orthorhombic Fe5HfB2 (space group Immm, no. 71) | MS-B86bl (remark: doubtful: it includes the strain energy of another functional's geometry) | formation energy: -0.34 eV/atom
monoclinic SnCdPb6Se8 (space group P2/m, no. 10) | r²SCAN | formation energy: -0.63 eV/atom
rhombohedral FeY6O12 (space group R-3, no. 148) | LDA | magnetic moment: 0.18 μB/atom
triclinic SrSbS4 (space group P-1, no. 2) | GW (G₀W₀@r2SCAN) | calculated smallest direct gap: 1.901 eV
tetragonal Cu3Pt (space group P4/nmm, no. 129), -2.4% isotropic strain within the (001) plane | TM | density of states within about 0.2 eV of the Fermi level: 0.518 states/eV per atom
Sr2OTe (space group P4/nmm), at 2 GPa | HSE06 | change in volume: -3.901 %
cubic Li6PO5I (space group F-43m, no. 216), +1% isotropic strain within the (001) plane | PBEsol | energy relative to the unstrained cell: 0.765 meV/atom | mean in-plane stress, positive in tension: 1.120 GPa
Pu (space group Fddd), +3.6% biaxial strain in the (010) plane | revTPSS | calculated band gap: 0.00 eV [lab value: unstrained Pu (γ, orthorhombic, Fddd): band gap 0 eV (metallic, no gap)]
CoIr2Pd3 (space group R32), on the lattice of CoNi2Pd3 | HSE06 | density of states within about 0.2 eV of the Fermi level: 0.530 states/eV per atom | spin polarisation near the Fermi level: -50.72 % | largest spin moment on one atom: 2.341 μB
rhombohedral Cu2Ni2Co3 (space group R3m, no. 160) | EAM (force field) | shear modulus (Hill average): 66.35 GPa | Young's modulus (Hill average): 174.1 GPa | elastic constant C11: 274.4 GPa | elastic constant C12: 111.9 GPa | elastic constant C13: 84.63 GPa | elastic constant C33: 281.2 GPa
orthorhombic AlCuSSe (space group I2_12_12_1, no. 24), +2% isotropic strain within the (010) plane | r²SCAN | volume: 20.2 Å³/atom
trigonal AlAu6La2 (space group P-3m1, no. 164), uniaxially strained by -1.6% along [0001] | LDA | density of states within about 0.2 eV of the Fermi level: 0.425 states/eV per atom
tetragonal CoRuSc4 (space group I422, no. 97), P = 4 GPa | r²SCAN | density of states within about 0.2 eV of the Fermi level: 0.906 states/eV per atom
orthorhombic GaPbBO4 (space group Pnma, no. 62) | revTPSS | hole mass (harmonic mean over directions): 3.003 m_e
tetragonal Pt12Rh2Ir (space group I4/m, no. 87), P = 20 GPa | PBEsol | density of states within about 0.4 eV of the Fermi level: 1.406 states/eV per atom
monoclinic C2H4N2Se2 (space group P2_1/c, no. 14), P = 1 GPa | PET-OMAD-S+D3(BJ) (machine-learned potential) | volume: 11.3 Å³/atom
rhombohedral Ti6CSb (space group R-3, no. 148) | optB88-vdW | density of states within about 0.2 eV of the Fermi level: 0.695 states/eV per atom
tetragonal Al3Cu2Pd (space group P4/mmm, no. 123), -0.8% isotropic strain within the (001) plane | PBEsol | density of states within about 0.2 eV of the Fermi level: 0.232 states/eV per atom | mean in-plane stress, positive in tension: -0.810 GPa
rhombohedral Pb2HgBa4 (space group R-3m, no. 166) | PBEsol (remark: doubtful: the gap is so narrow that the bands may be crossed or inverted) | calculated band gap: 0.14 eV
rhombohedral InScNa2Cl6 (space group R3, no. 146), ordered, space group R3, 38% unlike pairs | PBEsol | energy relative to the R3 order with 100% unlike pairs: 4.149 meV/atom
tetragonal CuGe4Se3Te2 (space group I4mm, no. 107) | LDA | formation energy: -0.07 eV/atom
trigonal ScCuSe2 (space group P3m1, no. 156) | PBEsol | density: 5.440 g/cm³ | mean distance to the nearest neighbour: 2.449 Å | lattice constant a: 3.889 Å | lattice constant c: 6.211 Å | mean distance from the Cu site to its 4 nearest neighbours: 2.383 Å [lab value: ScCuSe2 (trigonal, P-3): density 5.39 g/cm³ (X-ray)]
cubic trimanganese silicide (space group Pm-3n, no. 223), P = 6 GPa | OFR2 | magnetic moment: 0.51 μB/atom
rhombohedral FeCo3Hf2 (space group R-3m, no. 166) | PBEsol | volume: 13.1 Å³/atom
Ga3Al2P4Sb (space group R3m), -0.75% biaxial strain in the (11-20) plane | SevenNet-0 (machine-learned potential) | volume: 22.0 Å³/atom
orthorhombic Ag3Cu2Mn3 (space group Immm, no. 71) | r²SCAN | density of states within about 0.2 eV of the Fermi level: 0.445 states/eV per atom | spin polarisation near the Fermi level: -35.49 % | largest spin moment on one atom: 4.133 μB
tetragonal dicesium manganese tetrachloride (space group I4/mmm, no. 139) | HISS (remark: not the ground state) | elastic constant C33: 35.91 GPa | elastic constant C44: 5.40 GPa | largest spin moment on one atom: 4.663 μB | Poisson's ratio (Hill average): 0.302 | longitudinal speed of sound in a polycrystal: 3.069 km/s | transverse speed of sound in a polycrystal: 1.633 km/s [lab value: ordered moment 4.9 μB (α (low-temperature, K2NiF4 type), for Mn, 4.2 K, neutron diffraction)]
PbGeTe6 (space group P4/mmm) | r²SCAN | formation energy: -0.03 eV/atom
hexagonal AlCoSc3 (space group P6_3/mmc, no. 194) | mBEEF | density of states within about 0.2 eV of the Fermi level: 0.833 states/eV per atom
tetragonal Zr2GeBiTe2 (space group P-4m2, no. 115) | vdW-DF2 | formation energy: -0.43 eV/atom
trigonal VTiZrN3 (space group P3m1, no. 156) | r²SCAN | volume: 10.1 Å³/atom
tetragonal tellurium(IV) oxide (space group P-42_1m, no. 113) | HSE06+D3(BJ) (remark: doubtful: it includes the strain energy of another functional's geometry) | formation energy: -1.04 eV/atom [lab value: TeO2 (P41212): formation enthalpy -77.1 kcal/mol (298 K)]